Calculated properties

CH2NH adsorbed on Mo(111) by rev-vdW-DF2 (remark: this method missed its lab check) => ΔE_ads (negative for stable adsorption) -2.38 eV, E_form (ref. CH4(g), NH3(g), H2(g)) 0.02 eV
gas-phase reaction MoO2(acac)2 + H2 → MoO2H(acac) + Hacac, acac: acetylacetonato by transition-state theory on ωB97M(2)//PBE0-D3(BJ) (remark: not checked against measurements) => log10 of the pseudo-first-order rate constant in s⁻¹ at 100 Pa of co-reactant and 200 °C -12.1, log10 of the pseudo-first-order rate constant in s⁻¹ at 100 Pa of co-reactant and 300 °C -9.2, log10 of the pseudo-first-order rate constant in s⁻¹ at 100 Pa of co-reactant and 400 °C -7.2
vacancy of Pb paired with a vacancy of O at the head-to-tail 90° domain wall on (101) in tetragonal PbTiO3, charge 0, defect at (0, 0, 0) and (-0.5, -0.5, 0) of the non-polar parent's cell, one defect per 89 Å² of wall by LDA on r2SCAN+rVV10 geometries (remark: not checked against measurements) => binding energy of the defect to the domain wall, positive for attraction 0.231 eV, magnitude of the energy change of the defect from one domain to the other 0.534 eV
capture of a free electron by vapor-phase Co(CO)(NO)(PF3) with dissociation to Co(NO)(PF3)⁻ + CO by r2SCAN-D4//ωB97X-D3(BJ) (remark: not checked against measurements) => thermodynamic threshold (T = 0 K) 0.46 eV
amorphous WO3 with 4.1 OH per nm² (a model of tungsten's native oxide) versus methylated amorphous SiO2 (a model of SiOCH), with 2.8 Si-CH3 and 1.4 OH per nm², initial uptake of bis(ethylcyclopentadienyl)ruthenium after the inhibitor bis(dimethylamino)dimethylsilane (100 Pa; a layer with a one-molecule gap in each cell wherever it stays, which leaves SiOCH with none), precursor gas at 10 Pa by transition-state theory on rev-vdW-DF2//r2SCAN+rVV10 (no better than guessing on published processes) (remark: this method missed its lab check on sticking probabilities; first steps on ideal surfaces, not a film's selectivity; one patch of a glass that a learned potential made; the slab may have a lower form; this approach missed its lab check on selectivity; uptake on SiOCH may be too high; uptake on oxidised W is rough) => lg of the uptake rate on surface-oxidised W relative to that on SiOCH, at 250 °C 2.3, lg of the uptake rate on surface-oxidised W relative to that on SiOCH, at 350 °C 1.2
fluorinated monoclinic HfO2(001) carrying 7.6 μ-F per nm², after 0.9 HF per nm² have adsorbed, 1.05 nm² supercell by r2SCAN+rVV10 (remark: from a provisional projection; the starting surface has a lower form) => initial mean ICOHP of intact O–Hf backbonds, surface O later bonded to 1 added H -7.29 eV, final-state average ICOHP of the unbroken back bonds to Hf of surface O atoms having 1 added H neighbors -4.77 eV
reaction Ti(CH3)2Cp2* → Ti(cyclo[CCHCHCHCH])(CH3)2(Cp)* + H* on Al-terminated Al3Ti(110) precovered with 2.7 CH3CH(CH2)CH3 per nm², supercell area of 1.87 nm² by harmonic transition-state theory on RPBE//rev-vdW-DF2 (remark: the program warned about an electronic state; an adsorbed state may be short-lived; it may split as it lands; the barrier may be too high, as the path starts above the reactants' lowest state; may be too fast, as any rise to the separated fragments isn't counted; the reactant is unbound in this method, so this means little) => log10 k_fwd (s⁻¹) at 200 °C -8.8, log10 k_fwd (s⁻¹) at 300 °C -5.1, log10 k_fwd (s⁻¹) at 400 °C -2.5
clean (10-10)-oriented GaN surface, reaction GeH4(g) → GeH3* + H* (dissociative adsorption; GeH3 goes to the N atom and H to the Ga atom) at two bonded surface atoms (bare Ga and bare N), 1.32 nm² supercell by transition-state theory on HSE06-D3(BJ)//r2SCAN+rVV10 (remark: r2SCAN+rVV10 missed its lab check on barriers) => log10 of the reaction rate per free site in s⁻¹ from the gas at 1 Torr and 700 °C 3.3, log10 of the reaction rate per free site in s⁻¹ from the gas at 1 Torr and 900 °C 3.2, log10 of the reaction rate per free site in s⁻¹ from the gas at 1 Torr and 1100 °C 3.2, log10 of the rate constant in s⁻¹ from the adsorbed state at 700 °C 9.9, log10 of the rate constant in s⁻¹ from the adsorbed state at 900 °C 10.2, log10 of the rate constant in s⁻¹ from the adsorbed state at 1100 °C 10.4
one N atom replacing one O atom in amorphous In-Ga-Zn oxide (In:Ga:Zn atomic ratio 1:1:2), oxygen site, original nearest neighbors: Zn 1.97 Å, In 2.12 Å, In 2.17 Å, In 2.30 Å by DD-PBE0 (remark: a learned potential made the glass; not checked against measurements, and a related check on crystals missed; one site in one model) => energy of the oxygen vacancy filling reaction with half a molecule of N2 (defect charge 0 unfilled and -1 filled, Fermi level at the conduction band minimum, negative if favoured) -0.22 eV, energy of the oxygen vacancy filling reaction with half a molecule of N2 (defect charge +2 unfilled and -1 filled, Fermi level at the conduction band minimum, negative if favoured) -0.87 eV
rock-salt MgO, point defect O_i, charge -1, spin 1/2, about D3d symmetry, nucleus: Mg with 6 O at 2.11 to 2.17 Å, 2.63 Å from the atom with the most spin, mean of 2 alike by DD-PBE0 on HSE06 geometries (remark: this charge is never the stable one) => ²⁵Mg quadrupolar coupling constant CQ 2.49 MHz, spin-up minus spin-down electron count in the atom's Voronoi cell 0.003 electrons
gaseous GeMe3(O2CH), name: (formato)trimethylgermane by B2GP-PLYP-D3(BJ)//ωB97X-D3(BJ) (remark: not checked against measurements; the ion is at best metastable) => adiabatic electron affinity (anion is a weakly bound complex of fragments) -0.63 eV, anion vertical detachment energy (anion consists of loosely bound fragments) 3.08 eV
amorphous mixed oxide of indium, gallium and zinc in the atomic proportions 10:1:1, Zn atom (bonded to 4 O; 3.20 Å from the defect) at an O vacancy holding one H (charge +1; as H on metal; the missing O was bonded to 3 In; nearest metals In at 2.1 Å, In at 2.3 Å, In at 2.4 Å, In at 2.9 Å and Zn at 3.2 Å) by r²SCAN (remark: such values missed their lab check; a learned potential made the glass) => electric quadrupole interaction constant C_Q(⁶⁷Zn) 27.7 MHz, asymmetry ηQ of the quadrupole coupling tensor 0.20
vacancy-compensated La-doped Pca2₁ ZrO2 (La on 6.25% of cation sites, vacancies on 1.56% of O sites) with the dopants filling adjacent cation planes normal to b in turn, variable-cell relaxation to zero stress, Zr30La2O63 supercell by HSE06 => average clamped static dielectric constant 26.8, ε11^S (static, a = long axis) 22.5, εb at fixed strain (static) 28.2, static dielectric constant along the polar c axis at fixed strain 29.7
amorphous InGaO_x (In/Ga = 1/1), In atom (bonded to 5 O; 3.29 Å from the defect) at interstitial H (charge +1; as a hydroxyl; nearest metals Ga at 2.4 Å, In at 2.7 Å, Ga at 2.8 Å, In at 2.9 Å and In at 3.1 Å) by HSE06 on r2SCAN geometries (remark: such values missed their lab check, which had only other elements; a learned potential made the glass; includes a lasting rearrangement of the glass) => QCC C_Q for In-115 169 MHz
Si0.5Ge0.5(100)-(2×1), with one Cl on each dimer atom, reaction Cl* + Si2H6 → H* + SiH2(SiH3)Cl, 1.22 nm² cell by r2SCAN+rVV10 (remark: this method missed its lab check on barriers; a lower path may exist; one random arrangement of the alloy) => transition-state energy relative to the separated reactants 1.19 eV
layered hexagonal GaN co-doped with 25 cat% Zn and 25 cat% Si, held flat, unstressed, disorder represented by a single Ga24Zn12Si12N48 quasirandom cell by r2SCAN+rVV10 => N effective coordination number 3.4, average bond length of N 1.884 Å
Pca2₁ HfO2 with 6.25% Sc on cation sites, compensated by vacancies on 1.56% of O sites, biaxially strained (+1%) (111) film, one Hf30Sc2O63 special quasi-random supercell, monodomain state, direction 1 the long axis and direction 3 the polar axis, with P measured from fluorite by r2SCAN+rVV10 (remark: not checked against measurements) => piezoelectric charge constant d33,f of a clamped film, perpendicular to the film plane -0.81 pm/V
ZnInGaO4 [R3m], point defect Au_In by DD-RSH-CAM => highest stable charge q 2 e
LuPtIn [P-62m], structure optimized with r2SCAN by LAK => a-axis ρ₀λ figure of merit in the constant-mean-free-path approximation 21.5 ×10⁻¹⁶ Ω m², ρ₀λ product along c (constant mean free path approximation) 9.12 ×10⁻¹⁶ Ω m², product of bulk resistivity and electron mean free path ρ0λ (constant λ, conductivity averaged over directions) 14.8 ×10⁻¹⁶ Ω m²
Ni3Si [Pm-3m], 0.2 at% Si above stoichiometry by RPBE + transition-state theory with r2SCAN vibrations (remark: the same calculation in r2SCAN missed its lab check on diffusion in compounds; uses lower magnetic states in which it wasn't relaxed) => local Arrhenius slope at 300 °C, as an activation energy, of the net-transport (not tracer) diffusivity of Si 1.90 eV, log10 of the mass-transport (non-tracer) diffusion coefficient of Si in cm²/s at 100 °C -29.2, log10 of the mass-transport (non-tracer) diffusion coefficient of Si in cm²/s at 300 °C -20.2, log10 of the mass-transport (non-tracer) diffusion coefficient of Si in cm²/s at 400 °C -17.7
amorphous mixed oxide of indium, gallium and zinc in the atomic proportions 3:1:1, O atom (bonded to 4 In; 3.76 Å from the defect) at an O vacancy (charge 0; the missing O was bonded to 3 In; nearest metals In at 1.7 Å, In at 2.0 Å, In at 2.6 Å, Zn at 3.3 Å and In at 3.6 Å) by r²SCAN (remark: not checked against measurements; a learned potential made the glass; with the core hole its sign may differ) => O 1s binding energy shift without final-state effects, relative to the O average in the defect-free film 0.18 eV, initial-state contribution to the O 1s binding energy shift, referenced to the same atom with no defect present 0.09 eV
Al at the coincidence interface between Rh(111) and bcc Ta(110), 1 solute per 0.75 nm², 6:5 surface unit cell match, twist angle 19.5°, Ta strain -0.4% and -2.4% by RPBE (remark: the same calculation in r2SCAN missed its lab check; an idealized interface, with no sites tried inside the Ta; the conductor would break within itself first) => Rice-Wang change in cleavage work per impurity atom (negative when embrittling), impurity left on the Ta side of the cleaved interface 1.85 eV
aqueous-phase Si–N bond cleavage by H2O, aided by H3PO4, in the SiO_xN_y model cluster Si(OSiH3)2(OH)-NHSiH3, 3 additional explicit water molecules, 1 M etchant, associative mechanism by PBE0-D3(BJ)/SMD//B3LYP-D4 (remark: this method missed its lab check; the change with temperature is unreliable; ωB97M-V's Si-N barriers are far below those from measured etch rates) => log10 of the per-bond transition state theory rate in s⁻¹ at 80 °C in 1 M etchant 2.1, log10 of the per-bond transition state theory rate in s⁻¹ at 160 °C in 1 M etchant 2.1
β-Si3N4, O_N–Mg_Si complex, charge 0, spin 1/2, on the N site with 3 Si at a mean 1.74 Å, about C1 symmetry, nucleus: Mg with 3 N at 1.91 to 2.00 Å and 1 O at 1.96 Å, part of the defect, 2.0 Å from the atom with the most spin by PBEsol on HSE06 geometries (remark: the sign means little, as η is near 1) => ²⁵Mg quadrupolar coupling constant CQ -8.45 MHz